Simulation summary

| formula | system | theory | remark | ¹⁷O quadrupolar coupling constant C_Q [MHz] |
|---|---|---|---|---|
| amorphous InGaZnO4 (cooled at 270 K/ps) | O atom (bonded to 1 In, 1 Ga and 1 Zn; 2.79 Å from the defect) at an O vacancy holding two H (charge +2; as one H on metal and a hydroxyl; the missing O was bonded to 2 In and 2 Zn; nearest metals Zn at 1.7 Å, Zn at 1.9 Å, In at 2.9 Å, In at 3.4 Å and Ga at 3.5 Å) | HSE06 on r2SCAN geometries | such values missed their lab check; a learned potential made the glass; includes a lasting rearrangement of the glass | 5.01 |